{"compound": "m-hafnia", "system": "N-Sn pair (N_O–Sn_Hf), charge +1, on the O site with 3 Hf at 2.04 to 2.14 Å, atom: Sn with 6 O at 2.05 to 2.53 Å and 1 N at 2.11 Å, part of the defect", "method": "HSE06 ΔSCF on r2SCAN geometries", "remark": "such values missed their lab check, which had only other elements", "Sn 3d core-level binding energy shift relative to substitutional Sn on the Hf site in charge state 0 [eV]": -0.11}
{"compound": "alpha-SnO", "space_group": "P4/nmm", "system": "Y on Sn's site next to a vacancy of Sn, charge -1, atom: Sn with 3 O at 2.11 to 2.18 Å, 2.2 Å from the defect", "method": "HSE06 ΔSCF on r2SCAN geometries", "remark": "such values missed their lab check, which had only other elements", "Sn 3d core-level shift (CLS) referenced to the ideal bulk crystal [eV]": -0.26}
{"compound": "monoclinic gallium(III) oxide", "system": "F-Sn pair (F_O–Sn_Ga), charge 0, on the O site with 3 Ga at 1.84 to 1.94 Å and the Ga site with 6 O at 1.94 to 2.07 Å, atom: Sn with 5 O at 2.12 to 2.37 Å and 1 F at 2.70 Å, part of the defect", "method": "r2SCAN ΔSCF", "remark": "such values missed their lab check, which had only other elements", "Sn 3d core-level binding energy shift relative to substitutional Sn on the Ga site in charge state +1 [eV]": -1.70, "initial-state contribution to the Sn 3d core-level shift relative to substitutional Sn on the Ga site in charge state +1 [eV]": -1.17, "final-state component of the Sn 3d CLS (vs. Sn_Ga with q = +1) [eV]": -0.53}